initially clean TiN(100) surface with H added to a coverage of 5.6 × 10¹⁴ cm⁻², recoil ejection of TiH from the surface, kick along the outward normal to the group TiH as a whole with ligands that it shared with its neighbours, which has 4 Ti-N and 3 H-Ti bonds to the surface and whose Ti lies 2.37 Å below the highest atom, 0.71 nm² cell at 0 K | DFT-r2SCAN | avg. Bader charge (bonded Ti neighbors, pre-kick) 1.73 e